| Crystal | Case | Functional | Remark | Distance from Hf to As (the 4 nearest As) [Å] | Stretching force constant between Hf and As (the 4 nearest As) [eV/Å²] |
|---|---|---|---|---|---|
| GaAs | hafnium dopant on a gallium site, charge +1 | PBEsol | from a small supercell, whose images affect the defect strongly | 2.56 | 8.6 |